| formula | space group | case | functional | DOS near E_F (about ±0.2 eV) [states/eV per atom] | spin polarization near E_F [%] | max. atomic spin moment m_s [Bohr magnetons] |
|---|---|---|---|---|---|---|
| Co-Ag-Cu compound CoAg₂Cu₃ | #164 | (101̄0) surface, 6.9 Å thick | DFT-r2SCAN | 0.412 | -28.10 | 2.055 |